Computed values

We ran WC on cubic GaAs (-0.5% uniaxial strain along [110]) and found that its energy relative to the unstrained cell is 0.193 meV/atom and its uniaxial stress, positive in tension is -0.543 GPa. When fcc Cu (+2.25% biaxial strain in the (001) plane, other dimensions held) is calculated with SevenNet-l3i5 (machine-learned potential), the energy relative to the unstrained cell is 10.94 meV/atom and the mean in-plane stress, positive in tension is 6.168 GPa. When orthorhombic Si2CSn (No. 42) (+2% uniaxial strain along [001], other dimensions held) is calculated with PBE, the energy relative to the unstrained cell is 3.831 meV/atom and the uniaxial stress, positive in tension is 3.248 GPa. When rhombohedral InAlO3 (No. 160) (-2.4% biaxial strain in the (0001) plane) is calculated with PW91, the energy relative to the unstrained cell is 14.32 meV/atom and the mean in-plane stress, positive in tension is -8.704 GPa.